Calculated properties

formula  case  functional  remark  result
dissociation of adsorbed MoOI₂ into MoOI* and I* on Si-terminated t-MoSi₂(112) (tetragonal)  -  r2SCAN+rVV10//rev-vdW-DF2  this method puts whole depositions too far uphill  ΔE_rxn (species adsorbed separately) -0.40 eV
Si(100)(2×1)-F, one F atop each dimer atom  etch step (*Si)2(*SiF)Si• + SF6(g) → (*Si)2(*SiF)SiF + SF5(g) (the dangling bond taking F from SF6), 1.18 nm² cell  HSE06-D3(BJ)//r2SCAN+rVV10 with a CCSD(T) cluster correction  not checked against measurements; its electronic state is in doubt  energy of the adsorbed product state with respect to the separated reactants -1.38 eV; product desorption energy 0.24 eV
reaction Al(Me-amd)(CH3)* → Al(CH3)* + Me-amd* on Ru(0001)  Me-amd: N,N'-dimethylacetamidinate  optB88-vdW//rev-vdW-DF2  this method puts whole depositions too far uphill  ΔE_rxn (species adsorbed separately) 0.15 eV
splitting of an adsorbed NHNH molecule into 2 NH adspecies on Rh(111)  -  rev-vdW-DF2  not checked against measurements  ΔE_rxn (species adsorbed separately) -1.73 eV
the reaction CH3CH2CH2CH2* → CH3CH2CHCH2* + H* on Mo(110)  -  r2SCAN+rVV10//rev-vdW-DF2  not checked against measurements  ΔE_rxn (species adsorbed separately) -0.62 eV
amorphous HfO2 with 6.7 OH per nm²  reaction O-[C4H12NSi]* + Hf(NEtMe)4 → O-Hf(NEtMe)3* + [C4H12NSi]NEtMe (Hf(NEtMe)4 = tetrakis(ethylmethylamido)hafnium) at a full inhibitor layer of bis(dimethylamino)dimethylsilane (bound by SiMe2(NMe2)2 + H* → SiC4H12N* + C2H7N; 1.7 per nm²), less one molecule per cell,, 1.19 nm² cell  ωB97M-V//r2SCAN+rVV10  not checked against measurements; one patch of a glass that a learned potential made  energy of the adsorbed products relative to the separated reactants -0.72 eV; reaction energy to the fully separated products, referenced to the separated reactants -0.28 eV
SiOCH model surface of methylated a-SiO₂ (2.8 Si-CH₃/nm², 1.4 OH/nm²)  reaction O-H* + Hf(MeCp)2Me(OMe) → O-Hf(MeCp)2Me* + MeOH (Hf(MeCp)2Me(OMe) = methoxo(methyl)bis(methylcyclopentadienyl)hafnium), 1.45 nm² cell  optB88-vdW//r2SCAN+rVV10  not checked against measurements; one patch of a glass that a learned potential made; the slab may have a lower form  energy of the adsorbed products relative to the separated reactants -0.97 eV; reaction energy to the fully separated products, referenced to the separated reactants -0.70 eV; overall reaction energy, separated reactants to separated products (annealed surface) -1.03 eV; desorption energy of the gaseous by-product 0.27 eV
fragmentation of surface-bound CH₂CCH into CH₂C and CH adsorbates on NiSi(010) (Ni and Si in the terminating layer, unit cell edges b < a < c)  -  optB88-vdW//rev-vdW-DF2  not checked against measurements  ΔE_rxn (species adsorbed separately) 0.04 eV
decomposition of adsorbed CHCHCHCHCH to adsorbed CHCHCH and adsorbed C₂H₂ on the Cu(111) surface  -  rev-vdW-DF2  not checked against measurements  ΔE_rxn (species adsorbed separately) 0.82 eV
reaction Mo(OH)* + H* → Mo* + H2O* on Mo/N-terminated β-Mo2N(001)  -  rev-vdW-DF2  this method puts whole depositions too far uphill  ΔE_rxn (species adsorbed separately) 1.37 eV
CHOH(ads) → COH(ads) + H(ads) on the Ir(111) surface  -  RPBE//rev-vdW-DF2  not checked against measurements  ΔE_rxn (species adsorbed separately) -0.52 eV
reaction H2O* + O* → 2 OH* on Al-terminated RuAl(100) precovered with 20.5 O per nm²  1.07 nm² cell  RPBE//rev-vdW-DF2  not checked against measurements; the surface itself rearranges; an adsorbed state may be short-lived; the layer rearranges into a higher form than its reference, and a lower one may exist; the layer has a lower arrangement that the search missed; may include a further rebuilding of the surface  ΔE_rxn (species adsorbed separately) -2.29 eV
Si(110) surface with its remaining dangling bonds terminated by H  reaction GeH4(g) → GeH3* + H* (dissociative adsorption; GeH3 goes to the Si atom and H to the Ge atom) at two bonded surface atoms (bare Si and bare Ge), 1.25 nm² cell  HSE06-D3(BJ)//r2SCAN+rVV10 with a ωB97M-V cluster correction  not checked against measurements; one fragment hasn't reached its own site; other bonds change too  E_rxn (product vs. separated reactants) -0.82 eV
CHOH(ads) → CH(ads) + OH(ads) on mixed-terminated (N/Ti) TiN(100)  -  r2SCAN+rVV10//rev-vdW-DF2  not checked against measurements  ΔE_rxn (species adsorbed separately) -0.80 eV
splitting of CHCC* into CH* and C2* on the NiSi₂(111) surface with silicon as the outermost layer  -  RPBE//rev-vdW-DF2  not checked against measurements  ΔE_rxn (species adsorbed separately) 1.02 eV
surface reaction Al(CH₃CH(CH₂)CH₃)F₂(ads) → AlF₂(ads) + CH₃CH(CH₂)CH₃(ads) on IrAl(110), Al/Ir-terminated  -  RPBE//rev-vdW-DF2  this method puts whole depositions too far uphill  ΔE_rxn (species adsorbed separately) -0.06 eV
amorphous hydrogenated silicon carbonitride (a-SiCN:H) containing 39 at.% hydrogen (Si₃₆N₂₂C₂₈H₅₄ model)  reaction Si-H + NH3 → Si-NH2 + H2 of one molecule with one Si-H bond, at one 1.49 Å bond picked for a low transition state, with the attacked Si bonded to 1 H, 1 N and 2 C, and the leaving H to 1 Si  rev-vdW-DF2 on r2SCAN+rVV10 geometries  the same calculation in r2SCAN+rVV10 missed its lab check on reaction energies; the glass is a bond-switching model  net reaction energy (zero at infinitely separated molecule and glass, byproduct evolved as free gas, exothermic negative) -0.59 eV
bare W(110) slab  reaction MoCl5 → MoCl4* + Cl* at a full inhibitor layer of pyridine (bound by pyridine → C5H4N* + ½ H2; 4.7 per nm²), 1.48 nm² cell  rev-vdW-DF2//r2SCAN+rVV10  not checked against measurements; the inhibitors move aside, over an unknown barrier  energy of the adsorbed products relative to the separated reactants -1.30 eV
dissociation of adsorbed SiI₂CH₃ into adsorbed CH₃ and SiI₂ on the Si-terminated C54 TiSi₂(111) surface  -  r2SCAN+rVV10//rev-vdW-DF2  not checked against measurements  ΔE_rxn (species adsorbed separately) 0.30 eV